tetragonal FeF2 (#136), (001) surface, 5.6 Å thick layer / DFT-PBE (remark: not the ground state) / net magnetization 1.33 μB/atom
monoclinic Fe3Co2Ni (#10) / DFT-PBE / net magnetization 2.10 μB/atom
tetragonal Mn2CdSi (#123), (110) surface, 3.9 Å thick layer / DFT (LDA) / net magnetization 1.65 μB/atom
Fe3Sn, (0001) film, ~8 Å thick, outermost Sn replaced by Re / WC (remark: doubtful) / net magnetization 1.28 μB/atom